First-principles data

An O dangling bond (backed by two Al) (charge -1; 1.1 Å into the amorphous Al2O3 from the interface; nearest its centre are O at 0.0 Å, Al at 1.7 Å and Al at 1.7 Å) in a stack of amorphous Al2O3 film on a monolayer of MoS2 was studied in PBEsol on HSE06+D3(BJ) geometries (remark: atoms' shifts narrowly missed their lab check; one small model of the interface; includes a wider rearrangement of the stack), where its initial-state S 2p binding-energy shift caused by the defect (mean over 2 atoms 3.2 Å from the defect's centre) equals -0.25 eV, its initial-state Al 2p binding-energy shift caused by the defect (one atom 3.3 Å from the defect's centre) equals -0.35 eV and its initial-state O 1s binding-energy shift caused by the defect (one atom 3.4 Å from the defect's centre) equals -0.61 eV.